Computed values

formula; space group; functional; remark; result
Ta3B4; Immm; DFT-r2SCAN; without LO-TO splitting; ω_max(Γ) 775 cm^-1
Cd2SeS; I-42d; r2SCAN+rVV10 and r2SCAN; -; "stiffness coefficient c11 69.5 GPa; stiffness coefficient c12 53.2 GPa; stiffness coefficient c13 53.2 GPa; stiffness coefficient c33 69.4 GPa; stiffness coefficient c44 23.2 GPa; stiffness coefficient c66 22.8 GPa"